{"compound": "HZO", "space_group": "Pc", "system": "Fe substituting for Hf (FeHf), polar orthorhombic phase, Hf and Zr in alternate (001) planes, charge +2, spin 2, about C1 symmetry, nucleus: O with 1 Fe at 1.79 Å, 1 Zr at 2.53 Å and 1 Hf at 2.78 Å, 1.79 Å from the atom with the most spin", "method": "hybrid DFT (HSE06)", "remark": "a lower, rearranged state exists; the ground state is unsure; the sign means little, as η is near 1", "CQ(¹⁷O) [MHz]": 8.06, "asymmetry of the EFG tensor": 0.95}
{"compound": "MgO", "space_group": "Fm-3m", "system": "S on O's site, neutral, 1e20 defects/cm³", "method": "r²SCAN + T-matrix and Boltzmann transport", "remark": "this method missed its lab check", "lattice thermal conductivity reduction at 300 K [%]": 21, "increase in thermal resistivity at 300 K [m K/kW]": 5.1}
{"compound": "gas-phase reaction HCl → Cl + H", "method": "PBE0-D3(BJ)", "remark": "not checked against measurements", "ΔH_298K of reaction [kJ/mol]": 422.6, "entropy change on reaction at a temperature of 298 K and a pressure of 1 bar [J/(mol K)]": 93}
{"compound": "gaseous N", "system": "name: nitrogen atom", "method": "ωB97M-V//ωB97X-D3(BJ)", "remark": "not checked against measurements", "adiabatic ionization potential [eV]": 14.53}
{"compound": "an O vacancy near the interface of amorphous Al2O3 on amorphous InGaZnO4", "system": "5.1 Å into the amorphous InGaZnO4 from interface 1, at a site bonded to 2 Ga + 2 Zn, Fermi level at the VBM of amorphous InGaZnO4, against O2 molecules", "method": "hybrid DFT (HSE06)", "remark": "one site in one model; includes a wider rearrangement of the stack; not converged with the cell's size; a lower structure may be missing; not checked against measurements", "E_form(q = +2) [eV]": -2.42}
{"compound": "organosilicate glass (SiCOH) with two methyl groups to three Si (modelled as Si27C18O45H54)", "system": "reaction Si-O + H2S → Si-SH + H-O of one molecule with one Si-O bond, at one 1.63 Å bond picked for a low transition state, with the attacked Si bonded to 3 O and 1 C, and the leaving O to 2 Si at an angle of 140° to the bond", "method": "transition-state theory on r²SCAN+rVV10", "remark": "not checked against measurements; the glass is a bond-switching model; rough, as the saddle's unstable mode wasn't resolved; no tunnelling or back reaction", "pre-exponential factor including the ZPE term at 25 °C (log10 of the value in s⁻¹)": 10.3, "decadic logarithm of the rate coefficient in s⁻¹ for a molecule in the site neighbouring the bond at 400 °C": -2.8, "log₁₀ of the pseudo-first-order rate constant per bond in s⁻¹, in equilibrium with gas at 1 bar and 400 °C": -6.6, "pre-exponential factor including the ZPE term at 400 °C (log10 of the value in s⁻¹)": 10.7, "decadic logarithm of the rate coefficient in s⁻¹ for a molecule in the site neighbouring the bond at 900 °C": 3.1, "log₁₀ of the pseudo-first-order rate constant per bond in s⁻¹, in equilibrium with gas at 1 bar and 900 °C": -1.6}
{"compound": "Ru(0001) (clean surface)", "system": "reaction RuO4 → RuO3* + O* at a full inhibitor layer of bis(dimethylamino)dimethylsilane (bound by SiMe2(NMe2)2 → SiC6H17N2* + ½ H2; 1.9 per nm²), 1.57 nm² cell, gas at 10 Pa", "method": "transition-state theory on r²SCAN+rVV10", "remark": "not checked against measurements; from a constrained structure, not a true saddle; other bonds change too; the adsorbed precursor is ionized, so this holds only at about one per cell; the inhibitors move aside, over an unknown barrier; with estimated vibrations", "log10 of net reaction events per site per second at 150 °C, disregarding competing reactions": 4.3, "log10 of net reaction events per site per second at 250 °C, disregarding competing reactions": 4.3, "log10 of net reaction events per site per second at 350 °C, disregarding competing reactions": 4.2}
{"compound": "polar o-ZrO2 with 18.8% of the cations replaced by Gd and 4.69% of the O sites left vacant as compensation", "system": "stress-free, one quasi-random Zr26Gd6O61 cell", "method": "hybrid DFT (HSE06)", "remark": "not checked against measurements; the polar phase is strongly distorted; a more distorted form of the stress-free polar phase is lower", "a [Å]": 5.259, "b lattice parameter [Å]": 5.141, "lattice constant c [Å]": 5.174}
{"compound": "V_O in amorphous In-Ga-O (In:Ga = 1:5 at. ratio)", "system": "mean over O sites bonded to 2 In + 1 Ga", "method": "DFT (r2SCAN)", "remark": "a learned potential made the glass; not checked against measurements", "E − ⟨E⟩ over O sites at q = +2 [eV]": -0.04}
{"compound": "aluminum", "space_group": "Fm-3m", "system": "in compression along [110], other stresses relaxed", "method": "DFT-PBEsol", "remark": "past the first instability in r2SCAN", "compressive load per unit instantaneous area at 14% axial shortening [GPa]": 33.4, "compressive load per unit instantaneous area at 16% axial shortening [GPa]": 43.3, "compressive load per unit instantaneous area at 18% axial shortening [GPa]": 54.9, "compressive load per unit instantaneous area at 20% axial shortening [GPa]": 68.7, "compressive load per unit instantaneous area at 22% axial shortening [GPa]": 85.1, "compressive load per unit instantaneous area at 24% axial shortening [GPa]": 104.0}
{"compound": "reaction Ti(CH3)2Cp2* → Ti(CH3)Cp2* + CH3* on Al-terminated Al3Ti(110)", "method": "rev-vdW-DF2", "remark": "this method missed its lab check; it probably has a faster way to split; an earlier saddle may be higher", "activation energy from the adsorbed reactant [eV]": 0.26, "ETS − E(gas-phase reactant) [eV]": -0.39}
{"compound": "a-In–Ga–Zn–O with cation ratio In:Ga:Zn = 1:1:2", "system": "O atom (bonded to 1 In and 3 Zn; 3.68 Å from the defect) at interstitial H (charge -1; as a hydroxyl; nearest metals In at 2.5 Å, In at 2.6 Å, Zn at 2.6 Å, Zn at 2.8 Å and In at 2.9 Å)", "method": "LAK on r²SCAN geometries", "remark": "such values missed their lab check; a learned potential made the glass; metals trap two of the electrons, and in HSE06 such forms are almost never as stable as charge +1", "C_Q(¹⁷O) [MHz]": 4.34}
{"compound": "CH3C(CH)NCHCHNC(CH)CH3* dissociation into CH3C(CH)NCHCHN* and CH3CCH* on the Al/Ni-terminated NiAl(110) surface", "method": "harmonic transition-state theory on rev-vdW-DF2", "remark": "this method missed its lab check on barriers", "200 °C forward rate constant, log10(k/s⁻¹)": -0.3, "300 °C forward rate constant, log10(k/s⁻¹)": 2.0, "400 °C forward rate constant, log10(k/s⁻¹)": 3.6, "log10 of the site-normalized backward rate constant in s⁻¹ at unit coverages, 300 °C": -2.2}
{"compound": "amorphous TiO2 with 4.1 OH per 100 Å² of surface", "system": "reaction [C2H5O]* + Ru(tmm)(CO)3 → [C2H5O]Ru(tmm)(CO)2* + CO (Ru(tmm)(CO)3 = tricarbonyl(trimethylenemethane)ruthenium) at a full inhibitor layer of ethanol (bound by EtOH + OH* → C2H5O* + H2O; 4.1 per nm²), less one molecule per cell,, 1.46 nm² cell", "method": "optB88-vdW//r²SCAN+rVV10", "remark": "not checked against measurements; an unconfirmed saddle; one patch of a glass that a learned potential made", "TS energy relative to separated reactants [eV]": 0.82, "energy barrier with respect to the adsorbed state [eV]": 1.63}
{"compound": "gas-phase dissociation CoCp(CO)(NH3) → Co(CO)(NH3) + Cp", "method": "PBE0-D3(BJ)//ωB97X-D3(BJ)", "remark": "not checked against measurements; the double hybrid and the other functionals disagree; a ground state's spin is unsure", "bond dissociation energy (BDE) at 0 K [eV]": 2.81}
{"compound": "the gas-phase abstraction TiBr4 + CH3 → TiBr3 + CH3Br", "method": "transition-state theory with Eckart tunneling on PW6B95-D3(BJ)//ωB97X-D3(BJ)", "remark": "not checked against measurements", "log10 k at 100 °C (high-pressure limit, k in cm³ molecule⁻¹ s⁻¹)": -14.3, "log10 k at 200 °C (high-pressure limit, k in cm³ molecule⁻¹ s⁻¹)": -13.8, "log10 k at 300 °C (high-pressure limit, k in cm³ molecule⁻¹ s⁻¹)": -13.4, "log10 k at 400 °C (high-pressure limit, k in cm³ molecule⁻¹ s⁻¹)": -13.1}
{"compound": "the aqueous cleavage of the Si-H bond of SiH(SiH3)2-H (a cluster model of silicon) by F⁻", "system": "1 further explicit water, etchant at 1 mol/L, associative path", "method": "ωB97M-V/C-PCM//B3LYP-D4", "remark": "this method missed its lab check; the change with temperature is unreliable; with so few waters the separated reactants lie too high, so the etchant seems too reactive", "log10 k (Eyring, per bond, k in s⁻¹, 80 °C, 1 M etchant)": -1.2}
{"compound": "hexafluoroacetylacetone (enol) adsorbed on fluorinated wurtzite ZnO(10-10), with 11.9 F per nm²", "system": "coverage 0.75 per nm², intact", "method": "r²SCAN+rVV10", "remark": "the surface is metastable, as it has a lower form; at best metastable, as a reacted form is lower in r2SCAN+rVV10; a bond of the surface opens", "shortest interfacial O-Zn bond, adsorbate O to substrate Zn [Å]": 2.04, "largest change in C-C bond length on adsorption [Å]": -0.030, "maximum adsorption-induced C–O bond length change [Å]": 0.029, "maximum adsorption-induced C–F bond length change [Å]": 0.020}
{"compound": "polar o-HfO2 with 6.25% of the cations replaced by Mg and 3.12% of the O sites left vacant as compensation", "system": "stress-free, one quasi-random Hf30Mg2O62 cell, single domain, axis 1 the long one and 3 along the polarization as counted from fluorite", "method": "r²SCAN+rVV10", "remark": "not checked against measurements", "elastic stiffness coefficient c11 (Voigt notation) [GPa]": 376, "elastic stiffness coefficient c22 (Voigt notation) [GPa]": 393, "elastic stiffness coefficient c33 (Voigt notation) [GPa]": 405, "elastic stiffness coefficient c23 (Voigt notation) [GPa]": 133, "elastic stiffness coefficient c13 (Voigt notation) [GPa]": 114, "elastic stiffness coefficient c12 (Voigt notation) [GPa]": 147}
{"compound": "Na single atom + V_S(top) in free-standing 1H-MoS2 monolayer", "system": "where it lands from below", "method": "r²SCAN+rVV10", "Bader charge of Na [e]": 0.91, "Hirshfeld spin moment of Na [Bohr magnetons]": 0.00, "net magnetic moment (spin) [Bohr magnetons]": 1, "d_min(Na–S) [Å]": 2.73}
{"compound": "gas-phase dissociative ionization e⁻ + YMe3 → YMe2 + CH3⁺ + 2 e⁻", "method": "B2GP-PLYP-D3(BJ)//ωB97X-D3(BJ)", "remark": "not checked against measurements", "thermochemical threshold at 0 K [eV]": 12.48}
{"compound": "hexagonal lanthanum oxide", "space_group": "P-3m1", "system": "C substituting for O (CO), on the 1a site with 6 La + 6 O neighbours at a mean 2.94 Å, in the growth that favours it most, with chemical potentials relative to the elements of -0.39 eV for C and -6 eV for O", "method": "r²SCAN with HSE06 band edges", "remark": "not checked against measurements", "E_form at the VBM (q = -2) [eV]": 9.38, "energy of defect formation with the Fermi level at the gap centre [eV]": 2.33}
{"compound": "Sr5Ti4O13 in the Ruddlesden-Popper structure", "system": "(001) film clamped to the lattice of SrMoO3, space group Cmc21, the ideal Ruddlesden-Popper cell's axes a ≤ b, single domain at 0 K and fixed strain", "method": "DFT (LDA)", "remark": "the same calculation in r2SCAN+rVV10 missed its lab check; the cell is polar, so this may be a frozen ferroelectric's response", "smallest eigenvalue of the static dielectric tensor": 34.5, "second-largest principal static dielectric constant": 94.2, "maximum principal static relative permittivity": 138}
{"compound": "free-standing (110) slab of polar orthorhombic (Pca21) HfO2 with 8 cation layers", "system": "polar axis c, with 1 × (O replaced by NH) on each face per 36 Å² cell", "method": "LDA on r²SCAN+rVV10 geometries", "remark": "not checked against measurements", "surface energy γ (mean of both faces, relative to the crystal and free NH3 and H2O at 0 K) [J/m2]": 2.32, "E_rel w.r.t. bulk monoclinic P21/c, NH3(g) and H2O(g) at 0 K [meV per cation]": 708.4, "energy of the parent bulk crystal relative to the bulk monoclinic (P21/c) phase [meV per cation]": 48.6, "E(products) − E(reactants) per O replaced by NH when the bare slab reacts with NH3 and liberates H2O [eV]": 1.014}
{"compound": "amorphous In-Ga-Zn oxide (In:Ga:Zn = 4:2:3)", "system": "O atom (bonded to 2 In and 1 Zn; 3.43 Å from the defect) at interstitial H (charge -1; as a hydroxyl; nearest metals In at 2.6 Å, In at 2.8 Å, Zn at 2.8 Å, In at 2.9 Å and Zn at 3.0 Å)", "method": "HSE06 on r²SCAN geometries", "remark": "such values missed their lab check; a learned potential made the glass; it may ionize in a larger cell; metals trap two of the electrons, and in HSE06 such forms are almost never as stable as charge +1", "C_Q(¹⁷O) [MHz]": 5.12}
{"compound": "Si2N2O", "space_group": "Cmc21", "system": "Cu on Si's site, charge -1, spin 1, about C1 symmetry, nucleus: Si with 1 O at 1.59 Å and 3 N at 1.74 Å, 3.06 Å from the atom with the most spin", "method": "hybrid DFT (HSE06)", "site spin magnetisation (Voronoi-cell integration) [electrons]": 0.006, "Ns↑ − Ns↓ in the atom's PAW sphere [electrons]": 0.001, "p-orbital spin population in the atom's PAW sphere [electrons]": 0.004, "atomic d spin population ρd (PAW sphere) [electrons]": 0.003}
{"compound": "gas-phase reaction MoHF5 → MoF5 + H", "method": "PBE0-D3(BJ)", "length of the Mo-H bond to the dissociating ligand before dissociation [Å]": 1.656, "Σ(Wiberg-Mayer bond orders) to the leaving ligand": 0.81, "relaxed bond force constant k_relaxed for the bond that dissociates [N/m]": 235, "Bader fragment charge of the leaving ligand before dissociation [e]": -0.12, "bond snapping energy (electronic, unrelaxed fragments) [kJ/mol]": 195}
{"compound": "wurtzite GaN with 8.33% Lu on the cation sublattice", "system": "(0001) film at +3% biaxial strain, one quasi-random Ga44Lu4N48 cell, uniform polarization reversal through the layered hexagonal structure", "method": "HSE06 on r²SCAN+rVV10 geometries", "remark": "not checked against measurements", "energy barrier for polarization reversal [meV per formula unit]": 386.2}
{"compound": "isolated neutral Mo–Ta diatomic system", "system": "lowest electronic state found, relative to the separate atoms", "method": "scalar-relativistic r²SCAN", "remark": "not checked against measurements", "two-body interaction energy at 0.35 Å separation [eV]": 10260.9, "two-body interaction energy at 0.4 Å separation [eV]": 7028.2, "two-body interaction energy at 0.45 Å separation [eV]": 4920.5, "two-body interaction energy at 0.5 Å separation [eV]": 3458.9, "two-body interaction energy at 0.6 Å separation [eV]": 1817.8, "two-body interaction energy at 0.7 Å separation [eV]": 1031.3}
{"compound": "gas-phase dissociation ZrCl2(NEtMe) → ZrCl2 + NEtMe", "method": "B2GP-PLYP-D3(BJ)//ωB97X-D3(BJ)", "remark": "not checked against measurements", "bond dissociation energy (BDE) at 0 K [eV]": 4.22}
{"compound": "Al3O3N with an amorphous structure", "system": "one Ar atom, at one cell's lowest site, centred 1.54 Å from the nearest atom of the undisturbed glass, closest contact Ar to O 2.74 Å", "method": "r²SCAN+rVV10", "remark": "not checked against measurements; a learned potential made the glass; bonds of the glass change", "incorporation energy E_inc (free-gas reference, negative means bound) [eV]": 1.54, "E_sol(with ZPE) − E_sol(without ZPE) [eV]": 0.04}
{"compound": "amorphous gallium-zinc oxide (1:2 Ga:Zn)", "system": "O atom (neighbours Ga at 1.90 Å (which has 3 O), Zn at 1.97 Å (4 O), Zn at 2.02 Å (4 O), Zn at 2.05 Å (4 O); 2.77 Å from the defect) at an O vacancy (charge +1; the missing O was bonded to 1 Ga and 3 Zn; nearest metals Ga at 1.7 Å, Zn at 1.8 Å, Zn at 2.6 Å, Zn at 2.6 Å and Zn at 3.5 Å)", "method": "LAK on r²SCAN geometries", "remark": "a learned potential made the glass; this form is never the stable one in HSE06", "Ns↑ − Ns↓ in the atom's PAW sphere [electrons]": 0.007, "p-orbital spin population in the atom's PAW sphere [electrons]": 0.062}